According to HSE06-D3(BJ)//r²SCAN+rVV10, the reaction [C4H9S]* + MoO2Cl2 → Cl* + [C4H9S]MoO2Cl at a full inhibitor layer of butanethiol (bound by BuSH + NH2* → C4H9S* + NH3; 3.4 per nm²) on Si(100)-(2×1), with one NH2 and one H on each dimer, and every NH2 on the same side of the row (1.18 nm² cell) (remark: not checked against measurements; an unconfirmed saddle) has a TS energy relative to separated reactants of 0.64 eV and an E_TS − E_IS, with the adsorbed state as initial state (IS) of 1.15 eV.
At the rev-vdW-DF2//r²SCAN+rVV10 level, the reaction Mo(MeCp)(CO)2(NO) → Mo(MeCp)(CO)(NO)* + CO (Mo(MeCp)(CO)2(NO) = dicarbonyl(methylcyclopentadienyl)(nitrosyl)molybdenum) at a full inhibitor layer of acetic acid (bound by AcOH + OH* → C2H3O2* + H2O; 3.4 per nm²) on a-SiO2 with an OH site density of 4.1 sites/nm² (1.45 nm² of surface per supercell) (remark: not checked against measurements; an unconfirmed saddle; one patch of a glass that a learned potential made; the slab has a lower form) shows a TS energy relative to separated reactants of 1.43 eV, an E_TS − E_IS, with the adsorbed state as initial state (IS) of 2.05 eV and a TS energy on the inhibited surface relative to that on the uninhibited surface, each at its best site of 0.52 eV.
According to rev-vdW-DF2//r²SCAN+rVV10, the reaction [C4H9S]* + HfCp2Me2 → Me* + [C4H9S]Hf(C5H5)2Me (HfCp2Me2 = bis(cyclopentadienyl)dimethylhafnium) at a full inhibitor layer of butanethiol (bound by BuSH → C4H9S* + ½ H2; 6.1 per nm²), less one molecule per cell, on W (110), bare (1.48 nm² of surface per supercell) (remark: not checked against measurements; from a constrained structure, not a true saddle; the reference layer relaxed to a lower form) has a TS energy relative to separated reactants of 4.58 eV and an E_TS − E_IS, with the adsorbed state as initial state (IS) of 5.09 eV.
At the r²SCAN+rVV10 level, the reaction [C4H11O3Si]H* + HfCp(NMe2)3 → [C4H11O3Si]Hf(C5H5)(NMe2)2* + HNMe2 (HfCp(NMe2)3 = (cyclopentadienyl)tris(dimethylamido)hafnium) at a full inhibitor layer of butyltrihydroxysilane (bound by Si(nBu)(OH)3 → SiC4H11O3* + ½ H2; 5.4 per nm²), less one molecule per cell, on bare Cu(111) (1.48 nm² cell) (remark: not checked against measurements; from a constrained structure, not a true saddle; the reference layer relaxed to a lower form) shows a TS energy relative to separated reactants of 2.25 eV and an E_TS − E_IS, with the adsorbed state as initial state (IS) of 2.83 eV.
At the r²SCAN+rVV10 level, the reaction [C6H5FN]* + HfCl4 → Cl* + [C6H5FN]HfCl3 at a full inhibitor layer of FC6H4NH2 (bound by FC6H4NH2 + OH* → C6H5NF* + H2O; 3.3 per nm²) on a-HfO2 with an OH site density of 6.7 sites/nm² (1.19 nm² of surface per supercell) (remark: not checked against measurements; from a constrained structure, not a true saddle; one patch of a glass that a learned potential made; the constraint may raise the top) shows a TS energy relative to separated reactants of -0.15 eV and an E_TS − E_IS, with the adsorbed state as initial state (IS) of 0.61 eV.
According to rev-vdW-DF2//r²SCAN+rVV10, the reaction [C6H5S]* + Mo(CO)6 → [C6H5S]Mo(CO)5* + CO at a full inhibitor layer of benzenethiol (bound by PhSH → C6H5S* + ½ H2; 2.8 per nm²), less one molecule per cell, on clean (100)-oriented TiN surface (1.78 nm² of surface per supercell) (remark: not checked against measurements) has a TS energy relative to separated reactants of 0.55 eV, a ΔE, separated reactants → adsorbed products of 0.22 eV and a reaction energy between isolated reactants and isolated products of 0.04 eV.
At the r²SCAN+rVV10 level, the reaction HfCl4 → HfCl3* + Cl* at a full inhibitor layer of aniline (bound by aniline → C6H6N* + ½ H2; 2.4 per nm²), less one molecule per cell, on Ta (110), bare (1.23 nm² of surface per supercell) (remark: not checked against measurements) shows a TS energy relative to separated reactants of -2.99 eV, an E_TS − E_IS, with the adsorbed state as initial state (IS) of 0.51 eV, a TS energy on the inhibited surface relative to that on the uninhibited surface, each at its best site of 0.44 eV and a ΔE, separated reactants → adsorbed products of -3.02 eV.
According to rev-vdW-DF2//r²SCAN+rVV10, the reaction Ru(EtCp)2 → C14H17Ru* + H* (by C-H scission; Ru(EtCp)2 = bis(ethylcyclopentadienyl)ruthenium) at a full inhibitor layer of imidazole (bound by imidazole → C3H3N2* + ½ H2; 4.4 per nm²), less one molecule per cell, on bare Ru(0001) (1.57 nm² cell) (remark: not checked against measurements) has a TS energy relative to separated reactants of -0.06 eV, an E_TS − E_IS, with the adsorbed state as initial state (IS) of 0.74 eV, a TS energy on the inhibited surface relative to that on the uninhibited surface, each at its best site of 1.78 eV and a ΔE, separated reactants → adsorbed products of -0.10 eV.
According to rev-vdW-DF2//r²SCAN+rVV10, the reaction MoO2Br2 → MoO2Br* + Br* at a full inhibitor layer of butanethiol (bound by BuSH → C4H9S* + ½ H2; 5.9 per nm²) on bare Mo(110) (1.54 nm² cell) (remark: not checked against measurements; the inhibitors move aside, over an unknown barrier; the top may be a constrained point on the way into the layer) has a TS energy relative to separated reactants of 1.44 eV.
At the r²SCAN+rVV10 level, the reaction O-H* + MoO2Cl2 → O-MoO2Cl* + HCl at a full inhibitor layer of butylsilane (bound by SiH3(nBu) + H* → SiC4H11* + H2; 2.7 per nm²) on amorphous Al2O3 with 7.2 OH per nm² (1.11 nm² cell) (remark: not checked against measurements; one patch of a glass that a learned potential made; the slab has a lower form) shows a TS energy relative to separated reactants of -0.39 eV, an E_TS − E_IS, with the adsorbed state as initial state (IS) of 0.36 eV, a ΔE, separated reactants → adsorbed products of -0.74 eV and a reaction energy between isolated reactants and isolated products of -0.28 eV.
According to rev-vdW-DF2//r²SCAN+rVV10, the reaction Hf(NMe2)4 → C8H23HfN4* + H* (by C-H scission, on the surface's metal atoms; Hf(NMe2)4 = tetrakis(dimethylamido)hafnium) at a full inhibitor layer of 3-hexyne (bound by hexyne → C6H9* + ½ H2; 3.2 per nm²) on bare cubic TaN(100), distorted (1.54 nm² of surface per supercell) (remark: not checked against measurements; its electronic state is in doubt; the ideal slab's distortion is peculiar to this cell) has a TS energy relative to separated reactants of 1.11 eV, an E_TS − E_IS, with the adsorbed state as initial state (IS) of 1.80 eV and a TS energy on the inhibited surface relative to that on the uninhibited surface, each at its best site of 3.95 eV.